First-principles data

DFT-r2SCAN gives CuHgF4 in I4/mcm a net magnetic moment of 0.00 μB/atom.